| Compound | Space group | Case | Method | Remark | Result |
|---|---|---|---|---|---|
| α-AlF₃(11-20) surface | - | reaction Al(CH3)* + F* + CH4(g) → Al(CH3)2* + HF(g) at a top Al atom (originally bonded to 5 F), cell area 1.39 nm² | r2SCAN+rVV10 | not checked against measurements; a state may be metastable | ΔE of ligand uptake 3.47 eV |
| alpha-alumina | R-3c | complex formed by a N-on-O substitution and a N-on-O substitution (NO–NO), charge -1, spin 1/2, about C1 symmetry, nucleus: Al with 5 O at 1.87 to 2.01 Å and 1 N at 1.98 Å, 1.98 Å from the atom with the most spin | DFT-HSE06 | the isotropic part lacks core polarization | principal ²⁷Al hyperfine coupling of smallest magnitude 0.90 MHz; principal ²⁷Al hyperfine coupling of second-largest magnitude 1.02 MHz; largest-magnitude principal value of the ²⁷Al hyperfine tensor 8.61 MHz |
| unsupported 8-cation-layer HfO₂ (110) slab cleaved from the monoclinic P21/c phase | - | 1 × (2 N replacing 3 O) per surface in a 38 Å² cell | HSE06 on r2SCAN+rVV10 geometries | not checked against measurements; the k-mesh can miss a band edge | electron affinity (EA) based on the bulk conduction band edge, averaged over the top and bottom surfaces 1.23 eV |
| cubic ruthenium aluminide | Pm-3m | (110)[1-10] shear loading, all other σij = 0 | DFT-r2SCAN | - | shear-induced dilatation at 21% shear strain 1.7 %; shear-induced dilatation at 23.5% shear strain 2.1 %; shear-induced dilatation at 24.5% shear strain 2.3 %; shear-induced dilatation at 25.4% shear strain 2.5 %; shear-induced dilatation at 26.2% shear strain 2.6 %; shear-induced dilatation at 28% shear strain 2.9 % |
| TS2 of the aqueous Si(OH)₃-N(CH₃)₂ + F⁻ reaction (Si–N cleavage, cluster model of SiCN) | - | 3 further explicit waters, etchant at 1 mol/L, associative path; at this point: Si-N breaks | B3LYP-D4/C-PCM | - | d(Si–N) for the bond to the leaving group 2.396 Å; abs(ν_imag) 126 cm-1 |
| TiO₂ in the rutile structure with Ti partially replaced by Mg and Ta (1 and 2, respectively, in 8 formula units) | - | most stable configuration found, fully relaxed cell, orthorhombic Imm2, parent rutile axes with a ≤ b | PBEsol on r2SCAN+rVV10 geometries | this method missed its lab check | high-frequency dielectric constant along a 6.35; high-frequency dielectric constant along b 6.35; optical permittivity ε∞ along c 7.17 |
| electron-induced loss of a singly charged chlorine cation from gas-phase SnH₃Cl leaving neutral SnH₃ and 2 free electrons | - | - | PBE0-D3(BJ)//ωB97X-D3(BJ) | not checked against measurements | thermochemical reaction threshold ΔE(0 K) 16.89 eV |
| S occupying Ti sites at the (011) twin plane in C54 TiSi₂ | - | 0.88 solute atoms per nm², with a the shortest axis and c the longest | DFT-PBEsol | not checked against measurements | lowest segregation energy relative to the same kind of site in bulk TiSi₂ (negative if bound) -0.76 eV |